First-principles data

BeHF (I2<sub>1</sub>2<sub>1</sub>2<sub>1</sub>) by r2SCANh => calculated band gap 7.7 eV
rubidium azide (I4/mcm), constrained to the CsN<sub>3</sub> lattice by PBEsol => lowest optical phonon at the zone centre (negative if imaginary) 44.92 cm⁻¹, mean electronic relative permittivity 2.393, long-wavelength refractive index (mean over directions) 1.547, birefringence (extraordinary less ordinary index) -0.192
AlB2-type BaGa2 (P6/mmm) by MACE-MPA-0 (machine-learned potential) => volume 29 Å³/atom
HfTi<sub>2</sub>GeC<sub>4</sub> (P3m1) by LDA (remark: doubtful: it includes the strain energy of another functional's geometry) => formation energy 0.0 eV/atom
Ge<sub>3</sub>SSe<sub>2</sub> (C2/c) by PBEsol (remark: without LO-TO splitting) => highest zone-center phonon frequency 190 cm-1
V<sub>3</sub>Fe<sub>5</sub> (R32) by r2SCAN+rVV10 (remark: doubtful) => volume 12 Å³/atom
Ba<sub>3</sub>AlO<sub>4</sub>F (I4/mcm) by HSE06 => calculated band gap 5.5 eV
ThCr2Si2-type SrCo<sub>2</sub>Si<sub>2</sub> by SevenNet-0 (machine-learned potential) => volume 17 Å³/atom
Ti3NbIn2 (P4/mmm), at 10 GPa by r2SCAN+SOC => density of states within about 0.2 eV of the Fermi level 0.613 states/eV per atom
ordered Mg<sub>0.5</sub>Cd<sub>0.5</sub>Se<sub>0.25</sub>Te<sub>0.75</sub> (Fmm2) by optPBE-vdW => transverse speed of sound in a polycrystal 1.692 km/s, elastic Debye temperature 175.3 K
ordered CdS<sub>0.75</sub>Te<sub>0.25</sub> (Amm2) by Stillinger-Weber (force field) => lowest optical phonon at the zone centre (negative if imaginary) 73.69 cm⁻¹
VMo<sub>2</sub>TaS<sub>8</sub> (Pmm2), shear strain of +3% between the [010] and [100] directions by rVV10 => calculated band gap 0.0 eV
HfIr<sub>2</sub> (Cmmm) by LDA => calculated band gap 0.0 eV
NaCaYF<sub>6</sub> (P3) by PET-MAD-S 1.6 (machine-learned potential) => bulk modulus 88 GPa
NiCuTe (F-43m), at 5 GPa by TM => density of states within about 0.2 eV of the Fermi level 0.465 states/eV per atom, mean Fermi velocity 6.615 10⁵ m/s
ZnVO<sub>3</sub> (Cmcm) by LDA (remark: doubtful: it includes the strain energy of another functional's geometry) => formation energy -2.2 eV/atom
Heusler LiAg<sub>2</sub>In by LDA => density of states within about 0.2 eV of the Fermi level 0.263 states/eV per atom, mean Fermi velocity 12.87 10⁵ m/s
Nb<sub>10</sub>FeRe (I4/mmm) by WC => net magnetic moment 0.0 μB/atom
Na<sub>2</sub>TiSe<sub>3</sub> (Imm2) by mTASK (remark: doubtful) => mean electron effective mass 2.17 m_e
Ca<sub>4</sub>AsSbO (I4mm) by HSE06 => formation energy -1.8 eV/atom
TiNbAl (P63/mmc) by HISS => density of states within about 0.2 eV of the Fermi level 0.263 states/eV per atom
AlIn<sub>3</sub>N<sub>2</sub>PAs (P1), uniaxial [001] strain of -2% by HSE06 => longest distance from In to its first shell of neighbours 2.212 Å, mean transverse strain 0.574 %
Mg<sub>2</sub>NBr (R-3m) by r2SCAN => lowest optical phonon at the zone centre (negative if imaginary) 73.40 cm⁻¹, mean lattice thermal conductivity at 300 K 6.421 W/(m K), lattice thermal conductivity across the c axis at 300 K 7.726 W/(m K), mean lattice thermal conductivity at 300 K with a single isotope of each element 6.526 W/(m K)
P<sub>2</sub>Se (P2<sub>1</sub>/m) by PET-MAD-S 1.6+D3(BJ) (machine-learned potential) => shear modulus (Hill average) 26.49 GPa, Young's modulus (Hill average) 60.51 GPa, Poisson's ratio (Hill average) 0.142